Cs2PtO2 (space group I4/mmm) / r2SCAN+rVV10 / vibrational free energy at 50 K: 33 meV per atom / vibrational free energy at 100 K: 25 meV per atom / vibrational free energy at 200 K: -3 meV per atom / vibrational free energy at 298 K: -42 meV per atom / vibrational free energy at 600 K: -201 meV per atom / vibrational free energy at 1000 K: -471 meV per atom
KCuHfS3 (space group Cmcm) / DFT (r2SCAN) / vibrational free energy at 50 K: 34 meV per atom / vibrational free energy at 100 K: 30 meV per atom / vibrational free energy at 200 K: 11 meV per atom / vibrational free energy at 298 K: -18 meV per atom / vibrational free energy at 600 K: -149 meV per atom / vibrational free energy at 1000 K: -383 meV per atom
monoclinic GeP (space group C2/m) / r2SCAN+rVV10 / vibrational free energy at 50 K: 44 meV per atom / vibrational free energy at 100 K: 42 meV per atom / vibrational free energy at 200 K: 28 meV per atom / vibrational free energy at 298 K: 5 meV per atom / vibrational free energy at 600 K: -107 meV per atom / vibrational free energy at 1000 K: -313 meV per atom
K(NH3)2NH2 (space group C2221) / r2SCAN+rVV10 / vibrational free energy at 50 K: 225 meV per atom / vibrational free energy at 100 K: 223 meV per atom / vibrational free energy at 200 K: 216 meV per atom / vibrational free energy at 298 K: 203 meV per atom / vibrational free energy at 600 K: 140 meV per atom / vibrational free energy at 1000 K: 19 meV per atom